Formula & Space group & Case & Method & Result \\
\hline
InGaAl3Sb5 & Imm2 & - & mBEEF & electron effective mass 0.08 m_0 \\
Hf-Co-In compound Hf2Co2In & P4/mbm & (100) surface, 10.6 Å thick film & MS-PBEl & electronic density of states near the Fermi level (within about 0.2 eV) 0.671 states/eV per atom \\
La4Ga2Al & R-3m & Cu substituting for Ga, 1 in 8 & r²SCAN+rVV10 & electronic density of states near the Fermi level (within about 0.4 eV) 0.856 states/eV per atom \\
Ni8BC3 & P422 & - & BEEF-vdW & average volume per atom 8.8 Å³/atom \\